Calculated properties

r2SCAN run on Sc-Hf-Zn compound Sc2HfZn3 in P4/mmm finished: plasma frequency = 3.46 eV, rms electron group velocity at EF = 3.62 ×10⁵ m/s, electrical resistivity times electron MFP = 16.3 ×10⁻¹⁶ Ω m², plasma frequency along the direction where it is lowest = 2.93 eV, ħω_p (max) = 3.70 eV, resistivity–mean free path product along the best axis = 14.4 ×10⁻¹⁶ Ω m²
r2SCAN run on La4Mg3Sn in R-3m finished: zz component of the Sn electric-field-gradient tensor in its principal axis system = -1.24 ×10²¹ V/m², (Vxx − Vyy)/Vzz at the Sn site = 0.00